## NiScSr₃O₆ [R-3c]
PBE+U results
maximum local spin moment: 1.460 μB

## AlCrBr₆, two-dimensional crystal
hybrid DFT (HSE06) results
maximum local spin moment: 3.066 μB

## MnP-type FeP [Pnma], -3% biaxial strain in the (010) plane
DFT (PBEsol) results
maximum local spin moment: 0.557 μB
experiment: unstrained FeP (Pnma): ordered moment = 0.46 μB (for Fe, 4.2 K, Fe I site)

## Al₃Ni₁₂Hf [P4/mmm]
DFT (PBE) results
maximum local spin moment: 0.280 μB

## Tl₁₃Cr₄Sb₄ [I-4m2]
DFT (PBE) results
maximum local spin moment: 3.500 μB

## terbium arsenide [I4/mmm]
DFT (r2SCAN) results
maximum local spin moment: 5.812 μB
experiment: TbAs (NaCl type): ordered moment = 7.7 μB (for Tb, low temperature, neutron diffraction)

## gadolinium oxyselenide [P-3m1]
WC results
maximum local spin moment: 6.905 μB

## CrCaLiF₆ [P-31c], under +6.75% shear between [1-100] and [0001]
PBE+U results
maximum local spin moment: 2.892 μB

## Pb₃V [Pm-3n]
DFT (PBEsol) results
remark: doubtful
maximum local spin moment: 2.669 μB

## V2SnO5 [Cmc21]
DFT (r2SCAN) results
maximum local spin moment: 1.800 μB

## Mn₃NiMgO₈ [R-3m]
PBE+U results
maximum local spin moment: 3.200 μB

## CoMg₃Sr₄F₁₆ [Cm]
DFT (r2SCAN) results
maximum local spin moment: 2.750 μB